quartz (silicon(IV) oxide) (space group P3_221), substitutional Ga impurity at the Si site complexed with a substitutional C impurity at the O site (Ga_Si–C_O), lowest-energy structure taken separately for each charge / DD-r²SCAN (remark: the pair may not be bound; depends on the cell's size; not checked against measurements) / pressure coefficient of the transition level's height above the valence band (-1/-2) -135 meV/GPa / pressure coefficient of the transition level's depth below the conduction band (-1/-2) 264 meV/GPa
one C atom on free-standing graphene with a divacancy whose 4 rim atoms are replaced by N / rev-vdW-DF2 on r²SCAN+rVV10 geometries (remark: r2SCAN+rVV10 missed the one such barrier measured; changing places with one of the sheet's atoms may be far easier; partly strain, at r2SCAN+rVV10's lattice constant) / energy relative to the free atom (at the transition state for passing through) -5.55 eV / energy relative to an adatom on the pristine sheet (at the transition state for passing through) -4.21 eV